DFT results

With HSEsol, we obtain for cubic ZrMoZn<sub>4</sub> (F-43m) (+1% biaxial strain parallel to (111)) a lowest optical phonon at the zone centre (negative if imaginary) of 96.51 cm⁻¹.
Calculations on orthorhombic CdZn<sub>2</sub>O<sub>3</sub> (Cmc2<sub>1</sub>) with TM (remark: doubtful: it includes the strain energy of another functional's geometry) yield a formation energy of -1.27 eV per atom.
With GFN1-xTB (tight binding), we obtain for hexagonal Al<sub>2</sub>InP<sub>3</sub> (P6<sub>3</sub>22) (-2.4% biaxial strain parallel to (10-10)) a lowest optical phonon at the zone centre (negative if imaginary) of 69.03 cm⁻¹.
Calculations on delta′-NbN (P63/mmc) (-0.75% uniaxial strain along [1-100]) with TPSS yield a density of states within about 0.2 eV of the Fermi level of 0.199 states/eV per atom and a mean Fermi velocity of 4.370 10⁵ m/s.